[HSE] CsNaTiO₃ [Cmcm]: calculated E_gap = 5.2 eV
[HSE06+D3] Tl3SbTeS2 [Cm]: calculated E_gap = 0.6 eV